| Compound | Symmetry | Case | Theory | Remark | Work function [eV] |
|---|---|---|---|---|---|
| MoCrC | P3m1 | (11-20) surface, 4.4 Å film | HSE06 | - | 3.96 |
| Ag8Al | I4/mmm | (001) face, 6.1 Å film | HISS | - | 4.22 |
| MgAg2Cu | I-4m2 | (100) face, 3.9 Å film | r2SCAN+rVV10 | doubtful | 4.03 |
| Co2PtSi2 | - | film, in (100) orientation,, about 13 Å thick (on the ordered crystal's own axes) | HSE06 | - | 4.70 |
| Hf2RuRh | P4/mmm | (110) face, 6.8 Å film | PBEsol | - | 4.35 |
| TlCdSb | - | film, in (010) orientation,, about 10 Å thick, with Hg for the outermost Tl | PBEsol | - | 4.55 |
| NbIr | - | film, in (101) orientation,, about 9 Å thick | PBEsol+SOC | - | 4.71 |
| AgSb3 | R-3m | (10-10) surface, 12.1 Å film | HSE06 | - | 4.28 |